First-principles data

When a sheet of Li2H6PtO6 (P-3) (2 layers) is calculated with TASK, the electron affinity is 0.76 eV.

We ran PET-MAD-S 1.6 (machine-learned potential) on Zr<sub>3</sub>Pd<sub>4</sub>As<sub>4</sub> (I-42m, #121) and found that its volume is 19.7 Å³ per atom.

When Cs5AuAs2 (R-3m) is calculated with DFT (PBEsol), the hole mass (harmonic mean over directions) is 0.631 m_e, the shear modulus (Hill average) is 6.72 GPa, the Young's modulus (Hill average) is 17.81 GPa, the elastic constant C11 is 30.05 GPa and the elastic constant C12 is 14.93 GPa.

When Cu substituting for Mg in BaCaMg (I4mm) (1 in 9) is calculated with N12-SX, the density of states within about 0.4 eV of the Fermi level is 0.875 states/eV per atom.

When Eu substituting for Ba in BaFeO3 (Pm-3m) (1 in 7) is calculated with hybrid DFT (HSE06) (remark: doubtful: it includes the strain energy of another functional's geometry), the substitution energy is -1.84 eV.

When a (100) slab of Y<sub>2</sub>Zn<sub>2</sub>Al (P4/mbm, #127) (6.9 Å film) is calculated with DFT (r2SCAN), the mean distance to the nearest neighbour is 2.737 Å, the distance between the film's outermost nuclei is 5.583 Å and the shortest distance between two atoms is 2.550 Å.

When a (010) film of Ru<sub>2</sub>CuAl<sub>3</sub> (about 12 Å thick ({110} on the underlying cubic axes), with W for the outermost Ru) is calculated with PBEsol+DMFT, the calculated band gap is 0.00 eV.

When Sr<sub>2</sub>RuGa (R3m, #160) is calculated with hybrid DFT (HSE06), the density of states within about 0.4 eV of the Fermi level is 0.582 states/eV per atom, the shear modulus (Hill average) is 9.42 GPa, the Young's modulus (Hill average) is 25.25 GPa, the elastic constant C11 is 72.96 GPa, the elastic constant C12 is 39.53 GPa and the elastic constant C13 is 7.92 GPa.